First-principles data

B2GP-PLYP-D3(BJ)//ωB97X-D3(BJ) run on gaseous IrO2(OH)2, name: dihydroxodioxoiridium (remark: not checked against measurements) finished: vertical ionization potential = 8.81 eV, adiabatic ionization potential = 8.86 eV, EA (vertical) = 1.87 eV, adiabatic electron affinity E_ea = 3.34 eV
r2SCAN-D4//ωB97X-D3(BJ) run on gas-phase EI fragmentation Co(OH) + e⁻ → [OH]⁺ + Co + 2e⁻ (remark: not checked against measurements) finished: thermodynamic threshold energy at 0 K = 16.58 eV
HSE06 + Boltzmann transport with a constant relaxation time run on In2Rh3S2 [R-3m, No. 166], r2SCAN lattice parameters and atomic positions (remark: the same calculation in r2SCAN missed its lab check on Hall coefficients for a constant mean free path) finished: ordinary Hall effect (OHE) coefficient in a weak a-axis magnetic field at 295 K (negative for electrons) = 6.15 ×10⁻¹⁰ m³/C, normal Hall coefficient at 295 K in a weak magnetic field parallel to c (negative for n-type conduction) = 8.69 ×10⁻¹⁰ m³/C, directional mean of the ordinary Hall coefficient for ω_cτ ≪ 1 at 295 K (R_H < 0 for electrons) = 7.00 ×10⁻¹⁰ m³/C
ωB97M-V//ωB97X-D3(BJ) run on gaseous nPrOH, name: 1-propanol finished: contribution of oxygen 2p atomic orbitals to the molecular orbital that loses an electron on vertical ionization = 65 %, contribution of hydrogen 1s atomic orbitals to the molecular orbital that loses an electron on vertical ionization = 20 %, contribution of carbon 2p atomic orbitals to the molecular orbital that loses an electron on vertical ionization = 14 %, √⟨r²⟩ of the orbital emptied upon vertical ionization = 1.4 Å
ωB97M-V//r2SCAN+rVV10 run on amorphous SiO2 surface with an OH density of 4.1 nm⁻², reaction O-H* + MoCp2H2 → O-MoH(C5H5)2* + H2 (MoCp2H2 = bis(cyclopentadienyl)dihydridomolybdenum) at a full inhibitor layer of bis(dimethylamino)dimethylsilane (bound by SiMe2(NMe2)2 + H* → SiC4H12N* + C2H7N; 2.1 per nm²), 1.45 nm² surface unit cell (remark: not checked against measurements; one patch of a glass that a learned potential made; the separated products may be too high; the slab has a lower form) finished: reaction energy from the separated reactants to the separated products = 0.38 eV
r2SCAN+rVV10 run on polar o-phase (Pca21) HfO2 (111) film with 8 layers of metal ions and vacuum on both sides, polar axis along c, 4 H2O adsorbed on each surface and 1 H⁺ transferred from the positive to the negative surface per 45 Å² cell (remark: not checked against measurements) finished: average bond length d_avg of O coordinated to 3 metal atoms at the surface with negative polarization charge = 2.11 Å, mean atoms-in-molecules (AIM) charge per O atom bonded to 3 cations at the negative (P−) polar face = -1.32 e, average bond length d_avg of O coordinated to 4 metal atoms at the surface with negative polarization charge = 2.16 Å, mean atoms-in-molecules (AIM) charge per O atom bonded to 4 cations at the negative (P−) polar face = -1.33 e, mean metal–OH distance for OH bonded to 1 metal atom at the negative polar face = 2.16 Å, mean Bader charge on OH bonded to 1 cation at the negative polar face = -0.69 e
r²SCAN run on amorphous InGaZnO4, Ga atom (bonded to 4 O; 3.77 Å from the defect) at an O vacancy (charge +2; the missing O was bonded to 3 In and 1 Zn; nearest metals In at 2.2 Å, In at 2.4 Å, Zn at 2.5 Å, In at 2.5 Å and Zn at 3.1 Å) (remark: such values missed their lab check; a learned potential made the glass) finished: C_Q(⁷¹Ga) = -17.5 MHz, η_Q = 0.55
r²SCAN run on amorphous In-Ga-Zn-O (In:Ga:Zn = 1:1:2), O atom (bonded to 1 In, 1 Ga and 2 Zn; 3.51 Å from the defect) at interstitial H (charge +1; as a hydroxyl; nearest metals Zn at 2.4 Å, Zn at 2.6 Å, Zn at 2.9 Å, In at 2.9 Å and In at 3.4 Å) (remark: not checked against measurements; a learned potential made the glass; without the cell's charged background, about 0.2 eV higher per unit of positive charge; with the core hole its sign may differ) finished: O 1s binding energy shift in the initial-state approximation, relative to the O mean in the pristine film = 0.60 eV, initial-state O 1s core-level shift (CLS) from the same atom's binding energy in the pristine structure = 0.47 eV
BEEF-vdW on rescaled rev-vdW-DF2 geometries run on carbon in-diffusion at Ru(10-10), C areal density 1.4 nm⁻², from the energetically preferred site in the top 2.15 Å to that 2.15–4.3 Å below the surface finished: ZPE-uncorrected overall barrier = 2.04 eV
r²SCAN run on amorphous In-Ga-Zn-O (In:Ga:Zn = 1:2:1), Ga atom (neighbours O at 1.81, 1.83 and 1.87 Å; nearest metal Ga at 3.12 Å; 1.88 Å from the defect) with the most spin in its sphere at an O vacancy (charge +1; the missing O was bonded to 2 Ga and 1 Zn; nearest metals Ga at 1.9 Å, Zn at 1.9 Å, Ga at 1.9 Å, Ga at 3.1 Å and Ga at 3.3 Å) (remark: a learned potential made the glass; the structure isn't a minimum in HSE06; this form is never the stable one in HSE06) finished: s-like net spin within the atom's PAW radius = 0.047 electrons, p component of the local spin magnetization in the PAW sphere = 0.069 electrons, on-site d spin population (PAW sphere) = 0.006 electrons
r²SCAN run on Mo [Im-3m, No. 229], vacancy-trapped boron, B coordinated by 13 Mo, vacancy formation energy included, B from B2H6 releasing H2 (remark: not checked against measurements) finished: solution energy E_sol excluding zero-point energy = 2.25 eV, heat of solution with zero-point correction = 1.85 eV
r²SCAN run on amorphous In-Ga-Zn-O (In:Ga:Zn = 3:1:1), O atom (bonded to 2 In and 1 Zn; 3.64 Å from the defect) at interstitial H (charge -1; as H on metal; nearest metals In at 1.8 Å, Zn at 1.9 Å, Ga at 2.7 Å, In at 2.9 Å and In at 3.3 Å) (remark: not checked against measurements; a learned potential made the glass; usually not the lowest form at this charge; without the cell's charged background, about 0.2 eV higher per unit of positive charge; with the core hole its sign may differ) finished: O 1s binding energy shift in the initial-state approximation, relative to the O mean in the pristine film = -0.31 eV, initial-state O 1s core-level shift (CLS) from the same atom's binding energy in the pristine structure = 0.06 eV